Calculated properties

| compound | symmetry | case | theory | remark | result |
|---|---|---|---|---|---|
| hexagonal RuSi<sub>3</sub>Zr<sub>2</sub> | P6<sub>3</sub>/mmc | - | revTPSS | - | density of states within about 0.4 eV of the Fermi energy 0.570 states/eV per atom |
| HfCoSi | Pnma | -1% biaxial strain in the (010) plane | r2SCAN | - | density of states within about 0.4 eV of the Fermi energy 0.646 states/eV per atom; energy relative to the unstrained structure 3.202 meV/atom; direction-averaged in-plane stress σ<sub>ip</sub> (positive for tension) -3.538 GPa |
| trigonal Mo<sub>2</sub>S<sub>7</sub>Ta<sub>2</sub>Te | P3m1 | +1% strain along the [1-100] axis, no transverse cell relaxation | rev-vdW-DF2 | - | density of states within about 0.4 eV of the Fermi energy 0.370 states/eV per atom; energy relative to the unstrained structure 1.103 meV/atom; uniaxial normal stress (compression negative) 1.868 GPa |
| Cu2SnTe3 | Cc | -2% uniaxial strain along [001] | r2SCAN | - | density of states within about 0.4 eV of the Fermi energy 0.183 states/eV per atom; energy relative to the unstrained structure 2.332 meV/atom; uniaxial normal stress (compression negative) -1.225 GPa |
| tetragonal Ag<sub>12</sub>CuIn<sub>3</sub> | P4/mmm | -1.2% uniaxial strain parallel to [110] | PBEsol | - | density of states within about 0.4 eV of the Fermi energy 0.300 states/eV per atom; uniaxial normal stress (compression negative) -1.467 GPa |
| monoclinic Al<sub>7</sub>Fe<sub>2</sub>NiRu<sub>4</sub> | C2/m | - | PBEsol | - | density of states within about 0.4 eV of the Fermi energy 0.584 states/eV per atom; spin polarisation near the Fermi level -51.98 %; Hill-averaged shear modulus G<sub>H</sub> 104.0 GPa; polycrystalline Young's modulus (Hill) 264.5 GPa; maximum local spin moment 1.380 μB; Poisson's ratio from the Hill-averaged bulk and shear moduli 0.272 |
| trigonal In<sub>2</sub>P<sub>4</sub>Pb<sub>3</sub>Zn<sub>2</sub> | P-3m1 | - | HSE06 | - | density of states within about 0.4 eV of the Fermi energy 0.209 states/eV per atom |
| orthorhombic Mo<sub>3</sub>Pt<sub>5</sub> | Pbam | - | HSE06 | - | density of states within about 0.4 eV of the Fermi energy 0.766 states/eV per atom; E − E(P4/mmm) 122.1 meV/atom |
| UAuSb2 | P4/nmm | - | r2SCAN | - | density of states within about 0.4 eV of the Fermi energy 0.792 states/eV per atom; maximum local spin moment 2.445 μB |
| tetragonal ordered Nb<sub>3</sub>Mo<sub>0.25</sub>W<sub>0.75</sub> | I4/mmm | biaxial ε<sub>∥</sub> = -1%, (001) plane | r2SCAN | - | density of states within about 0.4 eV of the Fermi energy 1.062 states/eV per atom; energy relative to the unstrained structure 4.014 meV/atom; direction-averaged in-plane stress σ<sub>ip</sub> (positive for tension) -3.274 GPa |
| monoclinic B<sub>8</sub>NbV<sub>7</sub> | C2 | biaxial ε<sub>∥</sub> = +3%, (001) plane | HSE06 | - | density of states within about 0.4 eV of the Fermi energy 0.287 states/eV per atom |
| hexagonal NW | P6<sub>3</sub>mc | ε<sub>biax</sub> = +1.6% in the (0001) plane, all other strains zero | r2SCAN | - | density of states within about 0.4 eV of the Fermi energy 0.355 states/eV per atom; direction-averaged in-plane stress σ<sub>ip</sub> (positive for tension) 12.14 GPa |
| tetragonal CuGa<sub>2</sub>Rh<sub>4</sub>Zn | P4/mmm | P4/mmm chemical order, 33% hetero-pairs | r2SCAN | - | density of states within about 0.4 eV of the Fermi energy 0.603 states/eV per atom; relative energy taking the P4/mmm atomic ordering with 100% unlike-species pairs as zero 25.93 meV/atom |
| cubic AlCr | Pm-3m | - | r2SCAN-L | - | density of states within about 0.4 eV of the Fermi energy 0.912 states/eV per atom; maximum local spin moment 3.239 μB |
| 9R-BaO<sub>3</sub>Ru | R-3m | biaxial ε<sub>∥</sub> = -2%, (0001) plane | r2SCAN | - | density of states within about 0.4 eV of the Fermi energy 0.573 states/eV per atom; energy relative to the unstrained structure 9.021 meV/atom; direction-averaged in-plane stress σ<sub>ip</sub> (positive for tension) -5.081 GPa |
| orthorhombic Se<sub>8</sub>TaV<sub>2</sub>W | Imm2 | spin-polarized, FM | HLE17 | - | density of states within about 0.4 eV of the Fermi energy 0.393 states/eV per atom; spin polarisation near the Fermi level 27.14 %; maximum local spin moment 1.691 μB |
| trigonal CSi<sub>3</sub> | P3m1 | - | MS-PBEl | - | density of states within about 0.4 eV of the Fermi energy 0.144 states/eV per atom |
| orthorhombic Co<sub>3</sub>Cu<sub>6</sub>TiZr<sub>2</sub> | Fmmm | biaxial ε<sub>∥</sub> = -1.6%, (001) plane | HISS | - | density of states within about 0.4 eV of the Fermi energy 0.246 states/eV per atom |
| cubic Cr<sub>4</sub>InNiSe<sub>8</sub> | F-43m | - | LDA | doubtful | density of states within about 0.4 eV of the Fermi energy 0.414 states/eV per atom; spin polarisation near the Fermi level 71.05 %; maximum local spin moment 3.192 μB |
| orthorhombic Al<sub>3</sub>B<sub>5</sub>PSb<sub>7</sub> | Pmm2 | - | vdW-DF2 | - | density of states within about 0.4 eV of the Fermi energy 0.069 states/eV per atom |
| rhombohedral Al<sub>3</sub>VZr<sub>2</sub> | R-3m | spin-polarized, FM | r2SCAN+SOC | - | density of states within about 0.4 eV of the Fermi energy 0.737 states/eV per atom; maximum local spin moment 1.126 μB; maximum absolute site-resolved orbital moment m<sub>orb</sub> 0.036 μB |
| CaFeNiSi2 | C2 | - | r2SCAN+rVV10 | - | density of states within about 0.4 eV of the Fermi energy 0.538 states/eV per atom; ΔE vs. I-4m2 order 6.228 meV/atom |
| orthorhombic Co<sub>3</sub>HgZn<sub>2</sub>Zr<sub>3</sub> | Amm2 | biaxial ε<sub>∥</sub> = -4.5%, (001) plane | r2SCAN | - | density of states within about 0.4 eV of the Fermi energy 0.651 states/eV per atom; spin polarisation near the Fermi level -10.96 %; maximum local spin moment 1.529 μB |
| monoclinic NbSe<sub>4</sub>Ta<sub>2</sub> | Pm | using the Ta<sub>2</sub>NbTe<sub>4</sub> cell parameters | optPBE-vdW | - | density of states within about 0.4 eV of the Fermi energy 0.627 states/eV per atom |
| triclinic S<sub>8</sub>Ta<sub>9</sub> | P1 | - | PBEsol | - | density of states within about 0.4 eV of the Fermi energy 0.414 states/eV per atom |
| monoclinic In<sub>4</sub>Ni<sub>3</sub>PdSr<sub>4</sub> | Pm | ε<sub>biax</sub> = +2% in the (010) plane, all other strains zero | PBEsol | - | density of states within about 0.4 eV of the Fermi energy 0.631 states/eV per atom; direction-averaged in-plane stress σ<sub>ip</sub> (positive for tension) 2.243 GPa |
| Y2BiSe | Fd-3m | on the lattice of Y2BiTe | SOGGA | - | density of states within about 0.4 eV of the Fermi energy 0.453 states/eV per atom |
| hexagonal Al<sub>3</sub>Hf<sub>2</sub>Ru | P6<sub>3</sub>/mmc | +3.6% strain along the [11-20] axis, no transverse cell relaxation | HSE06 | - | density of states within about 0.4 eV of the Fermi energy 0.539 states/eV per atom; energy relative to the unstrained structure 15.40 meV/atom; uniaxial normal stress (compression negative) 8.054 GPa |
| monoclinic Co<sub>6</sub>FeGa<sub>3</sub> | P2<sub>1</sub>/m | -3% uniaxial strain parallel to [100] | HSE06 | - | density of states within about 0.4 eV of the Fermi energy 0.281 states/eV per atom; spin polarisation near the Fermi level -15.87 %; maximum local spin moment 3.245 μB |
| Zn6Se5Te | P-3m1 | - | r2SCAN | - | density of states within about 0.4 eV of the Fermi energy 0.164 states/eV per atom |
| C6H14AgN4O12 | P-1 | - | r2SCAN+D3(BJ) | - | density of states within about 0.4 eV of the Fermi energy 0.084 states/eV per atom |
| tetragonal Al<sub>4</sub>CuIr<sub>3</sub> | I4/mmm | I4/mmm chemical order, 50% hetero-pairs | PBEsol | - | density of states within about 0.4 eV of the Fermi energy 0.255 states/eV per atom; Hill-averaged shear modulus G<sub>H</sub> 100.1 GPa; polycrystalline Young's modulus (Hill) 259.7 GPa; frequency of the highest optical mode at Γ in the computed cell 428.2 1/cm; ΔE vs. P4/mmm order 1.012 meV/atom; Poisson's ratio from the Hill-averaged bulk and shear moduli 0.298 |